Computed values

ZrGd2O5 (Cmcm, No. 63), (1 1 0) surface, terminated by 2 O over O by r2SCAN meta-GGA -> surface energy 0.81 J/m2
Ga2Rh2ScLa (P-3m1, No. 164), (01-12) surface, terminated by Rh over Ga by r2SCAN meta-GGA -> surface energy 1.17 J/m2